At the r2SCAN level, a neutral Zn interstitial (Zn_i) in ordered Hg0.2Zn0.8S0.2Te0.8 (Cm) (vs. pure elements, 30 atoms/cell) shows a formation enthalpy of 1.53 eV.
At the PBEsol level, a neutral vacancy on the Nb sublattice (V_Nb) (next to 8 Nb) in Nb3Mo (Fm-3m) (32-atom cell, Mo-rich growth conditions) shows a formation enthalpy of 2.49 eV.
According to optPBE-vdW, a neutral In-on-Au antisite (In_Au) in NiAuIn4 (P4/mmm) (vs. pure elements, 24 atoms/cell) has a formation enthalpy of 1.06 eV.
According to AM05, a neutral vacancy on the Pb sublattice (V_Pb) (site 2 of 2) in Pb3CdSn2S6 (P-1) (vs. pure elements, 36 atoms/cell) (remark: doubtful: it includes the strain energy of another functional's geometry) has a formation enthalpy of 1.33 eV.
According to PBEsol, a neutral vacancy on the Y sublattice (V_Y) in Y4ZrN5 (I4/m) (vs. pure elements, 30 atoms/cell) has a formation enthalpy of 5.47 eV.
At the OFR2 level, a neutral vacancy on the Al sublattice (V_Al) (site 9 of 9) in ordered In0.1Al0.9Sb (P1) (vs. pure elements, 40 atoms/cell) (remark: doubtful: it includes the strain energy of another functional's geometry) shows a formation enthalpy of 2.65 eV.
According to LDA, a neutral vacancy on the As sublattice (V_As) (3-fold site) in Ba2MgAl2As4 (C2/m) (vs. pure elements, 36 atoms/cell) (remark: doubtful: it includes the strain energy of another functional's geometry) has a formation enthalpy of 3.22 eV.
According to r2SCAN+D3(BJ), a neutral Pd-on-Nb antisite (Pd_Nb) in TiNbPdZn (P4mm) (vs. pure elements, 32 atoms/cell) has a formation enthalpy of -0.37 eV.
At the revTPSS level, a neutral P vacancy (site 2 of 5) in AlB5P5As (Pm) (24-atom cell, from the pure elements) (remark: doubtful: it includes the strain energy of another functional's geometry) shows a formation enthalpy of 4.47 eV.
According to HSE06, a neutral vacancy on the vanadium sublattice (v_V) in V3Mo4 (R-3) (28-atom cell, Mo-rich growth conditions) (remark: doubtful: it includes the strain energy of another functional's geometry) has a formation enthalpy of 3.92 eV.
According to PBEsol, a neutral Cl interstitial (Cl_i) in RbBeCl3 (C2/m) (vs. pure elements, 30 atoms/cell) has a formation enthalpy of 1.16 eV.
According to r2SCAN, a neutral Cs interstitial (Cs_i) in ordered CsYS1.5Te0.5 (P3m1) (vs. pure elements, 32 atoms/cell) has a formation enthalpy of 3.18 eV.
According to PET-OMAD-S (machine-learned potential), a neutral vacancy on the S sublattice (V_S) in a sheet of ordered In0.25Ga0.75Se0.75S0.25 (vs. pure elements, 48 atoms/cell) has a formation enthalpy of 2.96 eV.
According to MACE-MPA-0 (machine-learned potential), a neutral vacancy on the Sb sublattice (V_Sb) in B4P2AsSb (R3m) (vs. pure elements, 72 atoms/cell) has a formation enthalpy of 0.20 eV.
According to optB86b-vdW, a neutral B interstitial defect (B_i) in Pt2NiCu9 (Cmmm) (vs. pure elements, 24 atoms/cell) (remark: doubtful: it includes the strain energy of another functional's geometry) has a formation enthalpy of 0.51 eV.
At the PBEsol level, a neutral Y-on-Ir antisite (Y_Ir) in Mg3Y4Ir (P4/mmm) (vs. pure elements, 32 atoms/cell) shows a formation enthalpy of 2.52 eV.